Computed values

* CaAu2P4 in Fddd, 197Au Mössbauer spectrum: r²SCAN gold quadrupole splitting Δ -8.14 mm/s, main component Vzz of the EFG tensor at Au -76.3 ×10²¹ V/m², asymmetry parameter η of the Au EFG tensor 0.20
* MgMnNi2 in P4/mmm: r2SCAN + SOC MAE/V -0.15 MJ/m³, magnetocrystalline anisotropy energy -0.016 meV per magnetic atom
* Ca6SiN2 in C2/m: r2SCAN+rVV10 number of electrons outside the atoms per formula unit 0.52
* Cr2CoIr in I4/mmm: r2SCAN + SOC MAE/V 2.22 MJ/m³, magnetocrystalline anisotropy energy 0.24 meV per magnetic atom
* V2Mo2Al3 in R-3m: r²SCAN energy above the convex hull 83 meV atom⁻¹
* ScVRu in Cmcm: r2SCAN + SOC MAE/V 0.076 MJ/m³, magnetocrystalline anisotropy energy 0.022 meV per magnetic atom
* Na3Sr2EuBiAs2 in Amm2: r2SCAN+U paramagnetic Curie–Weiss temperature -1.6 K
* MgGeF4 in C2: r2SCAN+rVV10 widest phononic band gap 6 cm^-1
* MgZn4Te5 in P3m1: HSE06 + SOC undoped Seebeck coefficient at 900 K -769 μV/K
* SnS2 in R-3m, holes: HSE06 + SOC Seebeck coefficient (1e+18 cm⁻³ doping, 600 K) 801 μV/K, Seebeck coefficient (1e+19 cm⁻³ doping, 600 K) 603 μV/K, Seebeck coefficient (1e+20 cm⁻³ doping, 600 K) 405 μV/K, Seebeck coefficient (1e+21 cm⁻³ doping, 600 K) 215 μV/K
* Bi2In2Se5 in P-3m1: r2SCAN + SOC (remark: The undoped crystal's own electrons and holes change the coefficient by 10 μV/K or more up to 10²⁰ per cm³ at 300 K, up to 10²¹ at 600 K and up to 10²¹ at 900 K, and the second set's often at heavier doping and lower temperature too. Those values, of which some even have their sign reversed, hang on the overlap, and on giving electrons and holes the same relaxation time. r2SCAN can close a real gap. HSE06 gives these bands no gap) intrinsic c-axis thermopower at room temperature -19 μV/K
* SrAuAl in P-6m2: r²SCAN main component Vzz of the EFG tensor at Au 34.7 ×10²¹ V/m², asymmetry parameter η of the Au EFG tensor 0.00
* BaTiO3 in C2221, Al on the Ti site (Al_Ti), 4a site at x = 0.03, y = 0, z = 0, growth conditions giving the lowest defect formation energy: r2SCAN with HSE06 band edges defect formation energy E^f for a mid-gap Fermi level 0.24 eV
* SrYAgTe2S in Cmcm: HSE06 + SOC σa/τ (undoped, 600 K) 8.8e-06 ×10¹⁸ per Ω m s, intrinsic b-axis conductivity per unit relaxation time (σb/τ) at T = 600 K 5.3e-06 ×10¹⁸ per Ω m s, σcc/τ at zero doping and T = 600 K 1.9e-06 ×10¹⁸ per Ω m s
* Sc2TeO6 in P42/mnm, interstitial Sc, in the growth that favours it most: r2SCAN with HSE06 band edges formation energy in the +2 charge state with the Fermi level at the valence band maximum 0.38 eV, formation energy in the +1 charge state with the Fermi level at the valence band maximum 2.38 eV
* Bi2Ti2O7 in C2/m, H interstitial defect (H_i): DD-RSH-CAM trap depth Ec − Et (+1/0) 0.93 eV, trap depth Ec − Et (0/-1) 0.42 eV